Task: estimate the HSE06 on r2SCAN geometries result for a Ga atom (bonded to 4 O at 1.81 to 1.95 Å) (the lower in coupling of 2 such) in low-density amorphous InGaZnO4 (4.75 g/cm³) (pristine structure from quench run 4) (remark: such values missed their lab check; a learned potential made the glass).
Answer: ⁷¹Ga quadrupolar coupling constant C_Q 23.2 MHz